DFT results

r²SCAN gives Al2TaC2 in C2/c a volume of 12 Å³/atom.
HSE06 gives Al4PtCo3 in Pmmm a lowest optical phonon at the zone centre (negative if imaginary) of 128.2 cm⁻¹.
PBEsol gives Mn2LaGeSi in I4mm (+1.5% (001) biaxial strain, out-of-plane dimension fixed) a magnetic moment of 0.7 μB/atom.
r²SCAN gives Cd2Pb2Se3Te in P3m1 a volume of 36 Å³/atom.
LDA gives Ga6Zr in Fm-3m a density of states within about 0.2 eV of the Fermi level of 0.451 states/eV per atom.
PBEsol+DMFT predicts that MnLi2Cl4 in I-42m has a largest lasting moment of a d shell in the paramagnet of 4.841 μB and a largest instantaneous moment of a d shell of 4.857 μB.
SCAN predicts that CaLiH3 in Pm-3m has a shear modulus (Hill average) of 56.18 GPa, a Young's modulus (Hill average) of 123.2 GPa, an elastic constant C11 of 137.0 GPa, an elastic constant C12 of 7.85 GPa and an elastic constant C44 of 51.18 GPa.
PET-OMat-S (machine-learned potential) gives Cu2CoBa in R-3m a lowest optical phonon at the zone centre (negative if imaginary) of 40.65 cm⁻¹.